Simulation summary

Mg4PdZn2 (R-3m, #166) / r2SCAN meta-GGA / states at the Fermi level per eV per atom of its element (Pd 4d) 0.17 / states at the Fermi level per eV per atom of its element (Zn 3d) 0.003
NdB4 (P4/mbm) / r2SCAN meta-GGA / states at the Fermi level per eV per atom of its element (Nd 5d) 0.21 / states at the Fermi level per eV per atom of its element (B 2p) 0.054
CaTi2Pd9 (P4/mmm) / r2SCAN meta-GGA / states at the Fermi level per eV per atom of its element (Ca 3d) 0.22 / states at the Fermi level per eV per atom of its element (Ti 3d) 0.66 / states at the Fermi level per eV per atom of its element (Pd 4d) 0.29
La3RuSn2 (Pnma, #62) / r2SCAN meta-GGA / states at the Fermi level per eV per atom of its element (La 5d) 0.55 / states at the Fermi level per eV per atom of its element (La 4f) 0.074 / states at the Fermi level per eV per atom of its element (Ru 4d) 0.88 / states at the Fermi level per eV per atom of its element (Sn 5s) 0.014 / states at the Fermi level per eV per atom of its element (Sn 5p) 0.53